First-principles data

LAK on r²SCAN geometries gives an In atom (bonded to 4 O; 3.98 Å from the defect) at interstitial H (charge +1; as a hydroxyl; nearest metals Zn at 2.4 Å, Ga at 2.5 Å, Zn at 2.7 Å, Zn at 3.3 Å and Zn at 3.3 Å) in low-density amorphous InGaZnO₄ (4.75 g/cm³) (remark: such values missed their lab check, which had only other elements; a learned potential made the glass; includes a lasting rearrangement of the glass) a nuclear quadrupole interaction constant C_Q(¹¹⁵In) of -90 MHz.